Computed values

| crystal | symmetry | theory | result |
|---|---|---|---|
| NaFe<sub>2</sub>Mo<sub>3</sub>O<sub>12</sub> | P-1 | r²SCAN+U | n(Fe 3d) per atom summed over filled states 5.8; mean energy of the filled iron 3d states measured from the valence band edge -5.51 eV; n(Mo 4d) per atom summed over filled states 3.4; mean energy of the filled molybdenum 4d states measured from the valence band edge -5.70 eV; n(O 2p) per atom summed over filled states 4.8; mean energy of the filled oxygen 2p states measured from the valence band edge -4.19 eV |
| Sc<sub>6</sub>GeTe<sub>3</sub>S<sub>2</sub> | C2/m | DFT (r2SCAN) | perceptual lightness L* 66; CIELAB a* 2; b* value 6; CIE 1976 a,b chroma 6 |
| Sc<sub>4</sub>Ir<sub>3</sub> | R-3m | DFT (r2SCAN) | calculated band-gap energy 0.00 eV |
| Ba<sub>2</sub>Ca<sub>2</sub>BiSbN | I4mm | r²SCAN+rVV10 | bulk modulus B 41 GPa |
| Cu<sub>10</sub>GaAl<sub>6</sub> | P-31m | DFT (r2SCAN) | n(Cu 3d) per atom summed over filled states 9.7; occupied Cu 3d band center relative to the Fermi level -3.98 eV; n(Ga 4s) per atom summed over filled states 1.0; occupied Ga 4s band center relative to the Fermi level -7.33 eV; n(Ga 4p) per atom summed over filled states 2.6; occupied Ga 4p band center relative to the Fermi level -4.33 eV |
| BaCa(OH)<sub>2</sub>Cl<sub>2</sub> | P3m1 | r²SCAN shifted to the HSE06 gap | direct absorption edge (α = 1 μm⁻¹) 6.50 eV; calculated onset energy in excess of the band gap E<sub>g</sub> 0.04 eV; direct absorption edge (α = 10 μm⁻¹) 7.21 eV; direct absorption coefficient at 589 nm 0.00 per μm; ideal solar cell efficiency for a 0.5 μm thick absorber with direct absorption only 0.0 % |
| AgAs | P2<sub>1</sub>2<sub>1</sub>2<sub>1</sub> | DFT (r2SCAN) | mean atomic volume 20.5 Å³ per atom |
| Ba<sub>3</sub>V<sub>2</sub>Se<sub>3</sub>S<sub>4</sub> | P6<sub>3</sub> | r²SCAN+rVV10 | in-plane (ab) electron effective mass 14 m₀; electron m* (∥ c) 2.0 m₀ |
| CeCuIn | P-62m | DFT (r2SCAN) | n(In 5s) per atom summed over filled states 1.1; occupied In 5s band center relative to the Fermi level -5.63 eV; n(In 5p) per atom summed over filled states 2.3; occupied In 5p band center relative to the Fermi level -2.18 eV |
| B<sub>3</sub>AsO<sub>6</sub> | C2 | hybrid DFT (HSE06) | calculated smallest direct band-gap energy E<sub>g</sub>,dir 6.47 eV; calculated band gap including spin-orbit coupling 6.14 eV |
| Ba<sub>4</sub>YU<sub>3</sub>O<sub>12</sub> | C2/m | r²SCAN+U | magnetic polarization J 0.17 T |
| C<sub>10</sub>H<sub>8</sub>Br<sub>2</sub>CdCl<sub>2</sub>N<sub>2</sub> | P2<sub>1</sub>/c | r²SCAN+rVV10 shifted to the HSE06 gap | n<sub>∞</sub> 1.82; ion-clamped dielectric constant 3.32; refractive index at 589 nm 1.87; birefringence Δn at long wavelengths 0.299; refractive-index anisotropy at 589 nm 0.330; Abbe number 26 |
| Hf<sub>2</sub>ZrCu | P4/mmm | DFT (r2SCAN) | bulk modulus B 115 GPa |
| 6H-Ba<sub>3</sub>GdRu<sub>2</sub>O<sub>9</sub> | - | DFT (r2SCAN) | formation energy per atom -2.49 eV atom⁻¹ |
| chervetite (Pb<sub>2</sub>V<sub>2</sub>O<sub>7</sub>) | - | r²SCAN shifted to the HSE06 gap | direct absorption edge (α = 1 μm⁻¹) 4.11 eV; calculated onset energy in excess of the band gap E<sub>g</sub> 0.04 eV; direct absorption edge (α = 10 μm⁻¹) 4.27 eV; direct absorption coefficient at 589 nm 0.00 per μm; ideal solar cell efficiency for a 0.5 μm thick absorber with direct absorption only 0.0 % |
| Sc<sub>5</sub>Au<sub>2</sub>Ga<sub>2</sub> | Cmce | DFT (r2SCAN) | calculated band gap including spin-orbit coupling 0.00 eV |
| YScCu4 | Immm | DFT (r2SCAN) | imaginary part of the interband dielectric function at 3 eV 10; imaginary part of the interband dielectric function at 5 eV 6.1 |
| Cs<sub>3</sub>MnO<sub>4</sub> | Imm2 | r²SCAN+U shifted to the HSE06 gap | direct absorption edge (α = 1 μm⁻¹) 3.79 eV; calculated onset energy in excess of the band gap E<sub>g</sub> 0.02 eV; direct absorption edge (α = 10 μm⁻¹) 3.96 eV; direct absorption coefficient at 589 nm 0.00 per μm; ideal solar cell efficiency for a 0.5 μm thick absorber with direct absorption only 0.3 % |
| CeDyS<sub>3</sub> | Pnma | DFT (r2SCAN) | valence-band effective DOS at room temperature 7e+20 cm⁻³; energy offset ΔE to the next same-spin valence band 0.00 eV; magnitude of the VBM offset between spin channels 1.06 eV |
| Ba<sub>8</sub>InGa<sub>2</sub> | C2/m | DFT (r2SCAN) | n(Ga 4s) per atom summed over filled states 1.7; occupied Ga 4s band center relative to the Fermi level -5.35 eV; n(Ga 4p) per atom summed over filled states 3.5; occupied Ga 4p band center relative to the Fermi level -0.79 eV |
| Mn<sub>2</sub>FeGe<sub>3</sub> | Cmmm | DFT (r2SCAN) | perceptual lightness L* 77; CIELAB a* 0.00; b* value 6; CIE 1976 a,b chroma 6 |
| C<sub>9</sub>H<sub>20</sub>N<sub>2</sub>O<sub>4</sub> | Cmc2<sub>1</sub> | r²SCAN+rVV10 | convex hull distance ΔE<sub>hull</sub> 210 meV/atom; cohesive energy per atom 4.21 eV atom⁻¹; mass per unit volume 1.33 g/cm^3 |
| Na<sub>6</sub>ZnSi<sub>2</sub> | C2/m | hybrid DFT (HSE06) | calculated band-gap energy 0.26 eV |
| Ta<sub>6</sub>MoCr | I4/mmm | DFT (r2SCAN) | size of the spin moment per chromium atom with spin-orbit interaction included 1.53 μ_B; total spin mag. moment incl. SO coupling 1.36 μB per formula unit |